Formula & Symmetry & Case & Theory & Remark & Result \\
\hline
Ac1 Cl4 K1 & Imma & - & MACE-MPA-0 (machine-learned potential) & - & bulk modulus 22 GPa \\
MnIr3O8 & R-3m & +1% uniaxial strain along [11-20] & DFT-HSE06 & doubtful: the cells may be in different spin or electronic states, so their differences needn't come from the stated change & magnetic moment 0.21 μB per atom \\
Ba2 Ir1 La1 O6 & C2/m & - & vdW-DF-cx & doubtful: it includes the strain energy of another functional's geometry & formation energy -2.57 eV per atom \\
Ga3 N8 Y5 & C222 & with the lattice vectors of Sc5Ga3N8 & DFT (LDA) & doubtful & hole mass (harmonic mean over directions) 0.412 m_e \\
CuNi2In & I-4m2 & on the lattice of PtNi2In & PBEsol+DMFT & - & theoretical band gap 0.00 eV \\
Ga1 La1 N1 Pt1 & P4/nmm & +1.2% axial strain in the [100] direction & DFT-r2SCAN & - & theoretical band gap 0.00 eV \\
As4 Ba3 Bi1 & Immm & - & DFT-PBEsol & doubtful & density of states within about 0.2 eV of the Fermi level 0.374 states/eV per atom \\
NbMoAl6 & P4/mmm & - & DFT-PBEsol & - & density of states within about 0.2 eV of the Fermi level 0.497 states/eV per atom \\
Cr1 Fe2 Ru1 & P4/mmm & +2.4% axial strain in the [110] direction & PBEsol+DMFT & - & theoretical band gap 0.00 eV \\
Ga2 N5 Sc2 Y1 & I4/mmm & - & DFT-PBEsol & - & volume 11.4 Å³ per atom \\
Al5 N2 P2 Sb1 & I-4m2 & - & PET-OMat-S (machine-learned potential) & - & volume 17.3 Å³ per atom \\
Cd2 Hg2 Mg1 Te5 & R3m & - & DFT-HSE06 & - & formation energy -0.55 eV per atom \\
C4H10N4S2 & P-1 & at 4 GPa & PET-MAD-S 1.6+D3(BJ) (machine-learned potential) & - & volume 8.2 Å³ per atom \\
TaRuCu4 & F-43m & - & SevenNet-l3i5 (machine-learned potential) & - & volume 12.7 Å³ per atom \\
WP & I41md & - & rev-vdW-DF2 & - & density of states within about 0.2 eV of the Fermi level 0.541 states/eV per atom; mean Fermi velocity 4.729 10⁵ m/s \\
Bi1 Ni3 Sn2 & Cmcm & - & DFT-r2SCAN & - & formation energy -0.14 eV per atom \\